Computed values

Task: estimate the DFT-PBEsol result for Na3LiZn2S4 (Imm2) (at 20 GPa).
Answer: calculated bandgap 1.94 eV